Computed values

crystal; symmetry; functional; result
GaAl₄PSb₄; R3m; MACE-MPA-0+D3(BJ) (machine-learned potential); "Voigt–Reuss–Hill shear modulus 26.60 GPa; Young's modulus (Voigt–Reuss–Hill average) 70.11 GPa; stiffness matrix element C11 104.5 GPa; stiffness matrix element C12 45.57 GPa; stiffness matrix element C13 39.79 GPa; stiffness matrix element C33 118.3 GPa"
NbWMoC₃; Amm2; PET-OMat-S (machine-learned potential); "Voigt–Reuss–Hill shear modulus 203.3 GPa; Young's modulus (Voigt–Reuss–Hill average) 505.9 GPa; Poisson's ratio (Hill) 0.244; longitudinal wave velocity of the polycrystalline aggregate 7.602 km s⁻¹; shear sound speed (polycrystalline) 4.423 km s⁻¹; θ_D from the mean sound velocity 659.2 K"
SnGeO₄; Pmmm; PBEsol; "Voigt–Reuss–Hill shear modulus 98.17 GPa; Young's modulus (Voigt–Reuss–Hill average) 253.8 GPa; Poisson's ratio (Hill) 0.292; longitudinal wave velocity of the polycrystalline aggregate 7.183 km s⁻¹; shear sound speed (polycrystalline) 3.890 km s⁻¹; θ_D from the mean sound velocity 583.0 K"
ScNbB₂; Pmn2₁; MACE-MPA-0 (machine-learned potential); "Voigt–Reuss–Hill shear modulus 129.4 GPa; Young's modulus (Voigt–Reuss–Hill average) 316.3 GPa"
Ti₇C₂N₅; C2/m; PET-OMat-S (machine-learned potential); "Voigt–Reuss–Hill shear modulus 177.3 GPa; Young's modulus (Voigt–Reuss–Hill average) 432.6 GPa"
FePt₂Ni₂; R-3m; MACE-MPA-0 (machine-learned potential); "Voigt–Reuss–Hill shear modulus 65.34 GPa; Young's modulus (Voigt–Reuss–Hill average) 178.1 GPa; stiffness matrix element C11 331.7 GPa; stiffness matrix element C12 167.9 GPa; stiffness matrix element C13 157.7 GPa; stiffness matrix element C33 316.9 GPa"
TiIrO₄; Cmmm; MACE-MPA-0 (machine-learned potential); "Voigt–Reuss–Hill shear modulus 71.39 GPa; Young's modulus (Voigt–Reuss–Hill average) 192.1 GPa"
InB₅N₆; P31m; PET-MAD-S 1.6 (machine-learned potential); "Voigt–Reuss–Hill shear modulus 235.6 GPa; Young's modulus (Voigt–Reuss–Hill average) 572.1 GPa; highest zone-center phonon frequency of the computed cell 1100 cm^-1; ΔH_mix relative to InN (P63mc) and BN (P63mc) 273.4 meV/atom; Poisson's ratio (Hill) 0.214; longitudinal wave velocity of the polycrystalline aggregate 11.47 km s⁻¹"
PdNiGeSi; Pmc2₁; SevenNet-0 (machine-learned potential); "Voigt–Reuss–Hill shear modulus 31.95 GPa; Young's modulus (Voigt–Reuss–Hill average) 89.54 GPa"
Mg3CdO4; Pm-3m; PBE+D3; "Voigt–Reuss–Hill shear modulus 85.87 GPa; Young's modulus (Voigt–Reuss–Hill average) 213.0 GPa; ΔH_mix relative to MgO (Fm-3m) and CdO (Fm-3m) 127.4 meV/atom; Poisson's ratio (Hill) 0.240; longitudinal wave velocity of the polycrystalline aggregate 7.292 km s⁻¹; shear sound speed (polycrystalline) 4.263 km s⁻¹"
Be₄Zn₆SeS₃Te₆; Pm; PET-MAD-S 1.6 (machine-learned potential); "Voigt–Reuss–Hill shear modulus 30.03 GPa; Young's modulus (Voigt–Reuss–Hill average) 76.66 GPa; highest zone-center phonon frequency of the computed cell 604.1 cm^-1; ΔH_mix relative to Be₂Zn₃Se₂Te₃ (Cm) and Be₂Zn₃S₂Te₃ (Cm) -3.492 meV/atom; Poisson's ratio (Hill) 0.276; longitudinal wave velocity of the polycrystalline aggregate 4.423 km s⁻¹"
CoNiB₂; Amm2; MACE-MPA-0 (machine-learned potential); "Voigt–Reuss–Hill shear modulus 113.0 GPa; Young's modulus (Voigt–Reuss–Hill average) 295.0 GPa; Poisson's ratio (Hill) 0.306"